Simulation summary

Compound & Space group & System & Method & Remark & Result & experiment \\
\hline
LaPdZn2Si & No. 44 & - & mBEEF & - & N(E) within ~0.2 eV of EF 0.467 states/eV per atom & - \\
CaCoSb2 & No. 129 & at 2 GPa & r2SCAN meta-GGA & doubtful & orbital part of the moment on the most strongly magnetic element 0.046 μ_B & - \\
In3GaP3Sb & No. 8 & +3% uniaxial strain along [010] & DFT (PBEsol) & - & energy difference ΔE with respect to the unstrained lattice 5.505 meV atom⁻¹; longitudinal stress in uniaxial tension (+) or compression (−) 2.193 GPa & - \\
D022 NbPd3 & No. 139 & -3% biaxial strain in the (110) plane & PBEsol+DMFT & - & largest local d moment surviving at long times in the paramagnet 0.151 μ_B; maximum short-time (τ = 0) d-shell moment 1.764 μ_B; QP mass enhancement 1.139 & - \\
CsNa2TaSe4 & No. 121 & - & AM05 & - & direction-averaged hole mass mh (harmonic mean) 1.208 mₑ; Hill shear modulus 6.76 GPa; E_Hill 17.91 GPa; elastic constant C11 35.37 GPa; elastic constant C12 15.09 GPa & - \\
Co2BC3 & No. 69 & - & DFT (PBEsol) & - & formation energy 0.3 eV/atom & - \\
In4Te2SeS & No. 160 & - & HSE06+D3(BJ) & - & elastic constant C33 42.73 GPa; elastic constant C44 15.34 GPa; Poisson's ratio from the Hill-averaged bulk and shear moduli 0.265 & - \\
tetragonal CaTiO3 & No. 140 & +0.8% uniaxial strain along [100] & DFT (PBEsol) & doubtful & direction-averaged hole mass mh (harmonic mean) 1.955 mₑ & - \\
NbPd2Au & R-3m & - & r2SCAN meta-GGA & - & elastic constant C13 115.6 GPa; elastic constant C33 279.9 GPa; elastic constant C44 46.12 GPa; Poisson's ratio from the Hill-averaged bulk and shear moduli 0.384; longitudinal sound velocity vl (polycrystalline) 4.205 km s⁻¹; polycrystalline shear wave velocity 1.827 km s⁻¹ & - \\
CaSiF6 & R-3 & - & r2SCAN meta-GGA & doubtful: it relaxed to a cell whose proportions differ from the given one's by over 8% & computed bandgap energy 8.7 eV & - \\
Zr5Ru4Co & P4/mmm & at 6 GPa & r2SCAN meta-GGA & - & computed bandgap energy 0.0 eV & - \\
FeCo2Ni5 & No. 65 & - & DFT (PBEsol) & - & N(E) within ~0.2 eV of EF 1.224 states/eV per atom; degree of spin polarisation around EF -73.06 %; largest atomic spin magnetic moment 2.631 μ_B & - \\
FeNi9Zn2 & P4/mmm & at 7.5 GPa & r2SCAN meta-GGA & - & computed bandgap energy 0.0 eV & - \\
L12 TiPd3 & - & -2.4% biaxial strain in the (111) plane & mBEEF & doubtful: the average over energy may be far from the value at the Fermi level itself, and can even change the other way & N(E) within ~0.2 eV of EF 0.365 states/eV per atom; mean Fermi speed 2.667 10⁵ m/s & - \\
CaAgTeF & No. 129 & +1% uniaxial strain along [001], other dimensions held & PET-MAD-S 1.6 (machine-learned potential) & - & energy difference ΔE with respect to the unstrained lattice 0.512 meV atom⁻¹; longitudinal stress in uniaxial tension (+) or compression (−) 0.754 GPa & - \\
TaNbVN3 & No. 156 & +1.5% biaxial strain in the (0001) plane & r2SCAN meta-GGA & - & N(E) within ~0.2 eV of EF 0.098 states/eV per atom; energy difference ΔE with respect to the unstrained lattice 10.60 meV atom⁻¹; average in-plane stress (tensile positive) 11.09 GPa & - \\
Cu7Ag & No. 225 & - & EAM (force field) & - & volume 13 Å³ per atom & - \\
ScNiGa & P-62m & - & PET-OMat-S (machine-learned potential) & - & elastic constant C44 71.89 GPa; Poisson's ratio from the Hill-averaged bulk and shear moduli 0.296; longitudinal sound velocity vl (polycrystalline) 5.353 km s⁻¹; polycrystalline shear wave velocity 2.882 km s⁻¹; Debye temperature from elastic constants 383.1 K & - \\
BaSr2SnO & No. 123 & - & MACE-MPA-0+D3(BJ) (machine-learned potential) & - & K0 47 GPa & - \\
orthorhombic La2CuO4 & - & - & PBEsol+DMFT & - & largest local d moment surviving at long times in the paramagnet 0.788 μ_B; maximum short-time (τ = 0) d-shell moment 0.917 μ_B & - \\
Nb2PdSe4 & No. 12 & - & PET-MAD-S 1.6 (machine-learned potential) & - & Hill shear modulus 29.34 GPa; E_Hill 78.43 GPa; Poisson's ratio from the Hill-averaged bulk and shear moduli 0.337; longitudinal sound velocity vl (polycrystalline) 4.072 km s⁻¹; polycrystalline shear wave velocity 2.021 km s⁻¹; Debye temperature from elastic constants 248.4 K & - \\
In2Al2NAs3 & No. 25 & - & PET-OMat-S (machine-learned potential) & - & formation energy -0.3 eV/atom & - \\
ScHfTaO6 & P-31c & - & TPSS & - & formation energy -3.2 eV/atom & - \\
A15 Nb3Sn & - & -3% biaxial strain in the (110) plane & r2SCAN meta-GGA & - & computed bandgap energy 0.0 eV & unstrained Nb3Sn (A15, Pm-3n): band gap 0 eV (a metal, no gap) \\